reaction of [Cu(H$_2$O)$_4$]⁺ with C$_2$H$_3$N in water to give [Cu(C$_2$H$_3$N)(H$_2$O)$_3$]⁺ and H$_2$O, ligand, in any protonation state: acetonitrile; ωB97M-V/C-PCM//B3LYP-D4 with no outer waters (remark: the same calculation in ωB97M-V/SMD missed its lab check); log10 of the stability constant at 25 °C 3.1